First-principles data

Compound, Space group, Case, Theory, Theoretical smallest direct gap [eV]
InGa5Te6, No. 8, "two-dimensional crystal, 2 monolayers", hybrid DFT (HSE06), 1.871